Calculated properties

| compound | space group | system | theory | result |
|---|---|---|---|---|
| CdSb₂Si | - | (110)-oriented film, thickness ≈ 9 Å, indices referred to the ordered cell, P substituted for the outermost Sb | HISS | CBM depth below vacuum 4.32 eV |
| tetragonal Al₄GaSb₅ (100) | I4̄m2, no. 119 | 8.7 Å thick | PET-MAD-S 1.6 (machine-learned potential) | surface formation energy 0.64 J/m2 |
| monoclinic Au₄Ba₃Sn₄Sr | C2/m, no. 12 | - | PET-MAD-S 1.6 (machine-learned potential) | incompressibility 45 GPa |
| grossite (Al₄CaO₇) | - | - | LDA | calculated widest gap in the density of states around EF 3.951 eV; calculated energy of the lowest unoccupied state relative to the highest occupied state 3.951 eV |